Calculations on NaGdRhH6 (F-43m) with r2SCAN yield a mean Bader charge on sodium atoms of 0.84 e, a mean Bader charge on gadolinium atoms of 1.85 e, a mean Bader charge on rhodium atoms of -0.14 e and a mean Bader charge on hydrogen atoms of -0.43 e.

Calculations on In₂Cs₈O₇ (No. 14) with r²SCAN+rVV10 yield a mean Bader charge on cesium atoms of 0.78 e, a mean Bader charge on indium atoms of 1.68 e and a mean Bader charge on oxygen atoms of -1.38 e.